1. CoPd3(100) slab [I4/mmm], film 7.6 angstroms in thickness: DFT (r2SCAN) density of states within about 0.2 eV of the Fermi energy 0.865 states/eV per atom, spin polarization around the Fermi energy -62.94 %, maximum local spin moment 2.341 Bohr magnetons
2. MnCoFe4Pt2Pd2Ni2 [Pm]: DFT (PBEsol) avg. distance from Fe to its 12 NNs 2.604 angstrom, avg. distance from Pt to its 12 NNs 2.625 angstrom
3. Ga5AlP2Sb4 [P3m1], substitutional cadmium impurity at the aluminum site (Cd_Al), 1 of 4 replaced: r²SCAN+rVV10 (remark: doubtful: it includes the strain energy of another functional's geometry) substitution energy 0.83 eV
4. rutile MgF2, substitutional oxygen impurity at the fluorine site (O_F), O doping level: 3.12%: hybrid DFT (HSE06) calculated max. energy gap near EF 4.440 eV, calculated energy of the lowest unoccupied state relative to the highest occupied state 4.440 eV, total magnetic moment per cell 1 Bohr magnetons, maximum local spin moment 0.812 Bohr magnetons [observed: undoped MgF2 (P42/mnm): optical gap = 11.8 eV (single crystal, approximate one-photon absorption edge)]
5. PtPd5GeSi2(010) slab [Amm2], film 22.3 angstroms in thickness: HSE12s calculated band gap Eg 0.00 eV
6. Sc3AlN4 [Pmmn], (001) surface, 12.3 Å film: HSE03 EA 2.27 eV
7. TaNbMo2As8 [Pm]: mBEEF density of states within about 0.4 eV of the Fermi energy 0.337 states/eV per atom
8. InGaSe3 [Cc], (010) surface, 17.9 Å film: hybrid DFT (HSE06) calculated smallest direct gap 1.968 eV